{"compound": "HfTi3Ga2", "space_group": "No. 26", "method": "GGA-PBEsol", "volume per atom [Å^3/atom]": 17.0}